Calculated properties

[r²SCAN] LaAlO (P4/nmm): modulus of rigidity (G) = 16 GPa, E-modulus = 43 GPa
[r²SCAN] Sc2B3O (R-3m): modulus of rigidity (G) = 100 GPa, E-modulus = 234 GPa
[r2SCAN+U] LuCu6Ta7O22 (C2): modulus of rigidity (G) = 60 GPa, E-modulus = 161 GPa
[r2SCAN+U] AlCr2V3O12 (C2/m): modulus of rigidity (G) = 80 GPa, E-modulus = 206 GPa
[r²SCAN] Zr4O7(O2) (P1): modulus of rigidity (G) = 87 GPa, E-modulus = 227 GPa
[r2SCAN+rVV10] SrSe3 (P4/n): modulus of rigidity (G) = 25 GPa, E-modulus = 62 GPa
[r2SCAN+rVV10] In4GaN5 (I-4): modulus of rigidity (G) = 63 GPa, E-modulus = 165 GPa
[r2SCAN+U] manganese selenite (Pnma): modulus of rigidity (G) = 43 GPa, E-modulus = 111 GPa